First-principles data

We ran N12 on monoclinic SnCs$_4$O$_4$ (space group C2/m, No. 12) and found that its m$_e$* is 0.43 m₀.